| compound | symmetry | system | theory | mean nearest-neighbor separation [Å] | d_min(Ag–first shell) [Å] | distance from silver to the furthest atom in its first coordination sphere [Å] |
|---|---|---|---|---|---|---|
| Ir-Ag-Cu compound Ir4AgCu | Amm2 | +2.4% uniaxial strain along [010], other dimensions held | DFT-r2SCAN | 2.639 | 2.702 | 2.836 |